Computed values

monoclinic Cu2GeS3 / DFT-HSE06 / volume 18.6 Å³/atom
Hf2NiSi4Ta (Pmm2) / DFT-r2SCAN / volume 15.5 Å³/atom
HfLiPd2 (Fm-3m) / SCAN / density of states within about 0.2 eV of the Fermi energy 0.544 states/eV per atom / mean Fermi velocity ⟨v_F⟩ 6.609 10⁵ m/s
B2 TiRu (Pm-3m) / DFT (LDA) / reflectance at 589 nm 62.51 % / index of refraction at 589 nm 5.753 / k at 589 nm 3.971 / index of refraction at 193 nm 0.743 / k at 193 nm 2.768
Cu2IrMo4Rh (P4/mmm), -3% biaxial strain in the (001) plane / DFT-r2SCAN / perpendicular strain ε_⊥ along the (001) normal 2.967 %
Cr2Co3 (I4/mmm), at 5 GPa / DFT-PBEsol / volume 10.1 Å³/atom
Al2Se2Te (P1) / AM05 (remark: doubtful) / hole eff. mass (directional harmonic avg.) 0.588 mₑ
Ir8Zr (I4/mmm) / SG4 / ΔE_f -0.22 eV atom⁻¹
MgRuPtIn (P4/mmm) / vdW-DF-cx / calculated electronic band gap 0.00 eV
BaSn2Te3 (P-3m1), -1.2% uniaxial strain along [0001] / PBE0 / calculated minimum direct energy gap 1.351 eV
N-Nb2O5, -2.4% biaxial strain in the (001) plane / PET-MAD-S 1.6 (machine-learned potential) / E_strain 18.03 meV atom⁻¹ / mean in-plane stress σ_∥ (positive = tensile) -8.592 GPa
CdZnGe2As4 (I-4), -0.8% uniaxial strain along [001] / DFT-HSE06 / cell length a 5.849 angstrom / cell length c 11.20 angstrom / ρ_calc 5.397 g/cm^3 / mean nearest-neighbour distance 2.467 angstrom / shortest Cd–neighbor distance in the first coordination shell 2.621 angstrom / maximum distance from Cd to its first-shell neighbors 2.621 angstrom
H6K2LiMn (P-3m1) / r²SCAN+rVV10 / largest local magnetic moment (spin contribution) 1.689 μB / M_orb for the most magnetic atomic species -0.008 μB
ordered Hf0.5Ti0.5ZrPtSi3 (Cm) / r²SCAN-L (remark: doubtful: it includes the strain energy of another functional's geometry) / ΔE_f -0.53 eV atom⁻¹
AgCo4Ir3 (Cm) / PET-OMat-S (machine-learned potential) / ΔE_f 0.18 eV atom⁻¹
ScSb2 (P4/nmm) / MACE-MPA-0 (machine-learned potential) / ΔE_f -0.52 eV atom⁻¹